Crystal, Space group, Case, Functional, Cell volume per atom [Å^3/atom]
HfZrN2, P63/mmc, -, optPBE-vdW, 12.0
Ga2Ag2SSe3, C2, "(001) biaxial strain, ε = -0.8%", SevenNet-0 (machine-learned potential), 24.7
Ag2B2TeS2Se, C2, "(001) biaxial strain, ε = +1.2%", PET-OMAD-S (machine-learned potential), 18.1
Ga2BP3, P3m1, "(0001) biaxial strain, ε = -0.75%", MS2, 17.4